Computed values

1. isolated Al adatom on Nb(100): transition-state theory on RPBE with r²SCAN+rVV10's prefactor (remark: the same calculation in r2SCAN+rVV10 missed its lab check on barriers; the prefactor is assumed, and may be tenfold off) Γ$_{ex}$ per path for adatom exchange with a surface atom at 25 °C 2.4e-09 s⁻¹, Γ$_{ex}$ per path for adatom exchange with a surface atom at 100 °C 4.9e-05 s⁻¹, Γ$_{ex}$ per path for adatom exchange with a surface atom at 250 °C 4.1 s⁻¹, Γ$_{ex}$ per path for adatom exchange with a surface atom at 400 °C 2200 s⁻¹
2. a single Sn adatom on Rh(110): transition-state theory on RPBE with PBEsol's prefactor (remark: the same calculation in r2SCAN+rVV10 missed its lab check on barriers; the prefactor is assumed, and may be tenfold off) Γ$_{ex}$ per path for adatom exchange with a surface atom at 25 °C 0.026 s⁻¹, Γ$_{ex}$ per path for adatom exchange with a surface atom at 100 °C 15 s⁻¹, Γ$_{ex}$ per path for adatom exchange with a surface atom at 250 °C 22000 s⁻¹, Γ$_{ex}$ per path for adatom exchange with a surface atom at 400 °C 1.3e+06 s⁻¹
3. isolated Co adatom on Al(111) with 25% Si in the top layer: transition-state theory on RPBE (remark: not checked against measurements; the adatom is metastable, as it's lower once it enters or rearranges the surface; it's partly embedded in the top layer; the added element's arrangement is assumed; the prefactor is assumed, and may be tenfold off; only a scale, as the barrier is under 3 kT) Γ$_{ex}$ per path for adatom exchange with a surface atom at 25 °C 2.9e+12 s⁻¹, Γ$_{ex}$ per path for adatom exchange with a surface atom at 100 °C 4.2e+12 s⁻¹, Γ$_{ex}$ per path for adatom exchange with a surface atom at 250 °C 7e+12 s⁻¹, Γ$_{ex}$ per path for adatom exchange with a surface atom at 400 °C 9.9e+12 s⁻¹
4. isolated Al adatom on Mo(211): transition-state theory on r²SCAN+rVV10 (remark: this method missed its lab check on barriers; the slab's magnetism may be an artefact; the prefactor is assumed, and may be tenfold off) Γ$_{ex}$ per path for adatom exchange with a surface atom at 25 °C 1.4e-17 s⁻¹, Γ$_{ex}$ per path for adatom exchange with a surface atom at 100 °C 1.2e-11 s⁻¹, Γ$_{ex}$ per path for adatom exchange with a surface atom at 250 °C 6.8e-05 s⁻¹, Γ$_{ex}$ per path for adatom exchange with a surface atom at 400 °C 0.38 s⁻¹
5. single W adatom on Ir(111) covered by one pseudomorphic Pt layer: transition-state theory on r²SCAN+rVV10 (remark: not checked against measurements; the added element's arrangement is assumed; the prefactor is assumed, and may be tenfold off) Γ$_{ex}$ per path for adatom exchange with a surface atom at 25 °C 24 s⁻¹, Γ$_{ex}$ per path for adatom exchange with a surface atom at 100 °C 5900 s⁻¹, Γ$_{ex}$ per path for adatom exchange with a surface atom at 250 °C 3.4e+06 s⁻¹, Γ$_{ex}$ per path for adatom exchange with a surface atom at 400 °C 1.2e+08 s⁻¹
6. isolated Co adatom on Ta(110) with 25% Mn in the top layer: transition-state theory on PBEsol (remark: not checked against measurements; the adatom is partly embedded, or the surface buckles under it; functionals disagree on its spin; the clean slab's structure differs between functionals; the added element's arrangement is assumed; the prefactor is assumed, and may be tenfold off) Γ$_{ex}$ per path for adatom exchange with a surface atom at 25 °C 1.2e+08 s⁻¹, Γ$_{ex}$ per path for adatom exchange with a surface atom at 100 °C 1e+09 s⁻¹, Γ$_{ex}$ per path for adatom exchange with a surface atom at 250 °C 1.2e+10 s⁻¹, Γ$_{ex}$ per path for adatom exchange with a surface atom at 400 °C 4.6e+10 s⁻¹
7. isolated Ni adatom on Au(100): transition-state theory on RPBE with r²SCAN+rVV10's prefactor (remark: the same calculation in r2SCAN+rVV10 missed its lab check on barriers; the prefactor is assumed, and may be tenfold off; only a scale, as the barrier is under 3 kT) Γ$_{ex}$ per path for adatom exchange with a surface atom at 250 °C 3.1e+11 s⁻¹, Γ$_{ex}$ per path for adatom exchange with a surface atom at 400 °C 5.7e+11 s⁻¹
8. single Pt adatom on Cu(110) with both in-plane lattice constants reduced by 1.5%: transition-state theory on r²SCAN+rVV10 (remark: not checked against measurements; the prefactor is assumed, and may be tenfold off) Γ$_{ex}$ per path for adatom exchange with a surface atom at 25 °C 1.3e+08 s⁻¹, Γ$_{ex}$ per path for adatom exchange with a surface atom at 100 °C 9e+08 s⁻¹, Γ$_{ex}$ per path for adatom exchange with a surface atom at 250 °C 8e+09 s⁻¹, Γ$_{ex}$ per path for adatom exchange with a surface atom at 400 °C 2.7e+10 s⁻¹
9. isolated Ge adatom on Ag(111): transition-state theory on RPBE with r²SCAN+rVV10's prefactor (remark: the same calculation in r2SCAN+rVV10 missed its lab check on barriers; the prefactor is assumed, and may be tenfold off) Γ$_{ex}$ per path for adatom exchange with a surface atom at 25 °C 20000 s⁻¹, Γ$_{ex}$ per path for adatom exchange with a surface atom at 100 °C 800000 s⁻¹, Γ$_{ex}$ per path for adatom exchange with a surface atom at 250 °C 5.4e+07 s⁻¹, Γ$_{ex}$ per path for adatom exchange with a surface atom at 400 °C 5.6e+08 s⁻¹
10. isolated Ti adatom on Pd(100): transition-state theory on PBEsol (remark: the same calculation in r2SCAN+rVV10 missed its lab check on barriers; the adatom is metastable, as it's lower once it enters or rearranges the surface; the prefactor is assumed, and may be tenfold off) Γ$_{ex}$ per path for adatom exchange with a surface atom at 25 °C 40000 s⁻¹, Γ$_{ex}$ per path for adatom exchange with a surface atom at 100 °C 1.6e+06 s⁻¹, Γ$_{ex}$ per path for adatom exchange with a surface atom at 250 °C 1.1e+08 s⁻¹, Γ$_{ex}$ per path for adatom exchange with a surface atom at 400 °C 1.1e+09 s⁻¹
11. isolated Co adatom on Ru(0001) with 25% Mg in the top layer: transition-state theory on r²SCAN+rVV10 with PBEsol's prefactor (remark: not checked against measurements; the slab's magnetism may be an artefact; the added element's arrangement is assumed; the prefactor is assumed, and may be tenfold off) Γ$_{ex}$ per path for adatom exchange with a surface atom at 25 °C 3.6e-21 s⁻¹, Γ$_{ex}$ per path for adatom exchange with a surface atom at 100 °C 1.7e-14 s⁻¹, Γ$_{ex}$ per path for adatom exchange with a surface atom at 250 °C 6.7e-07 s⁻¹, Γ$_{ex}$ per path for adatom exchange with a surface atom at 400 °C 0.011 s⁻¹
12. single Cu adatom on W(110) covered by one pseudomorphic Ru layer: transition-state theory on PBEsol (remark: not checked against measurements; the clean slab's structure differs between functionals; the added element's arrangement is assumed; the prefactor is assumed, and may be tenfold off) Γ$_{ex}$ per path for adatom exchange with a surface atom at 25 °C 3.1e-05 s⁻¹, Γ$_{ex}$ per path for adatom exchange with a surface atom at 100 °C 0.085 s⁻¹, Γ$_{ex}$ per path for adatom exchange with a surface atom at 250 °C 710 s⁻¹, Γ$_{ex}$ per path for adatom exchange with a surface atom at 400 °C 110000 s⁻¹